Computed values

In2IrSc (No. 63)
functional: DFT (r2SCAN)
states at the Fermi level per eV per atom of its element (Sc 3d): 0.61
states at the Fermi level per eV per atom of its element (Ir 5d): 0.36
states at the Fermi level per eV per atom of its element (In 5s): 0.042
states at the Fermi level per eV per atom of its element (In 5p): 0.35

rhombohedral boron monosulfide
functional: r²SCAN+rVV10
energy above hull: 0.0 meV/atom
cohesive energy: 5.18 eV/atom
density: 2.59 g/cm³

TaSeS2 (Pnma)
functional: DFT (r2SCAN)
plasma frequency: 3.36 eV
rms Fermi velocity: 7.64 ×10⁵ m/s
resistivity times mean free path: 36.2 ×10⁻¹⁶ Ω m²
highest plasma frequency: 5.63 eV
resistivity times mean free path along best axis: 13.4 ×10⁻¹⁶ Ω m²

AgCuSr (No. 187)
functional: DFT (r2SCAN)
unscreened plasma energy of free electrons: 5.25 eV
least unscreened plasma energy over polarisations: 4.29 eV
lowest plasmon: 6.70 eV
plasmonic quality −ε1/ε2 at 633 nm: 0.54
sunlight absorbed by an opaque piece: 38 %
daylight through a 10 nm film: 39 %

Pd20Sr3Ge6 (No. 225)
functional: DFT (r2SCAN)
absorption of a small sphere in water (400 to 700 nm): 21 μm²/μm³
absorption of a small sphere in water (700 to 1350 nm): 5.4 μm²/μm³

HfVP3O12 (No. 161)
functional: DFT (r2SCAN)
calculated least direct gap: 1.65 eV
calculated band gap with spin-orbit coupling: 1.64 eV

barium bismuth oxide (No. 12)
functional: hybrid DFT (HSE06)
calculated band gap with spin-orbit coupling: 0.00 eV

Ba3K2Br8 (No. 65)
functional: r²SCAN+rVV10
mean electron effective mass: 3.70 electron masses